Simulation summary

Q: What does DFT (PBEsol) give for RbGaH₄ (P4/nmm) (window: 1500 3000)?
A: The frequency of the highest optical mode at q = 0 neglecting LO–TO splitting is 1826 cm⁻¹.

Task: estimate the DFT (r2SCAN) result for Ba₂Pb(PO₄)₂ (R3̄m).
Answer: frequency of the highest optical mode at q = 0 neglecting LO–TO splitting 1063 cm⁻¹, position of the strongest Raman peak between 120 and 400 cm⁻¹ 398 cm⁻¹, dS/dΩ of the strongest Raman line within 120–400 cm⁻¹ 39.0 10⁻⁹ per cm and steradian, total Raman efficiency S_tot in the 120–400 cm⁻¹ window without LO lines 89.5 10⁻⁹ per cm and steradian and peak area of the strongest Raman mode in the 120–400 cm⁻¹ region normalized to the area of the entire spectrum 20 %